DFT results

Task: estimate the HSE06 result for CuHg2GaS4 [I-42m].
Answer: effective mass of electrons 0.12 m₀

Q: What does optPBE-vdW give for MgCdZn2Te3S [Cm]?
A: The effective mass of electrons is 0.12 m₀.

Q: What does PBEsol give for Ga4AlP3As2 [R3m] (remark: doubtful)?
A: The effective mass of electrons is 0.15 m₀.

Q: What does HSE06 give for Mg2Zn2TeS3 [Cm]?
A: The effective mass of electrons is 0.22 m₀.

Task: estimate the PBEsol result for Ca3AsF3 [P21/m].
Answer: effective mass of electrons 0.45 m₀

Q: What does vdW-DF-cx give for In2AsPSe6Te2 [P1]?
A: The effective mass of electrons is 0.87 m₀.

Task: estimate the AK13 result for Mg3HgS4 [Cmmm].
Answer: effective mass of electrons 0.31 m₀

Task: estimate the LDA result for GaB4As4Sb [I-4].
Answer: effective mass of electrons 0.30 m₀

Q: What does r2SCAN give for AgInSnTe4 [I-4]?
A: The effective mass of electrons is 0.12 m₀.

Task: estimate the AK13 result for CsAsTe2 [R3m].
Answer: effective mass of electrons 0.23 m₀

Q: What does r2SCAN give for barium aluminum tantalate [Fm-3m]?
A: The effective mass of electrons is 0.93 m₀.

Task: estimate the PBEsol result for SrGeBr6 [Fm-3m] (remark: doubtful: the gap is so narrow that the bands may be inverted).
Answer: effective mass of electrons 0.29 m₀